| Formula | Symmetry | System | Method | Nearest-neighbor O–Ga distance [Å] | Bond-stretching force constant k between O and its nearest Ga neighbor [eV/Å²] | Separation between the oxygen atom and each of its 3 nearest zinc atoms [Å] | k_stretch(O–Zn) for the 3 nearest Zn atoms [eV/Å²] |
|---|---|---|---|---|---|---|---|
| ZnInGaO4 | R3m | ordered configuration, O site with Ga_1Zn_3 coordination | hybrid DFT (HSE06) | 1.97 | 4.7 | 2.00 | 4.9 |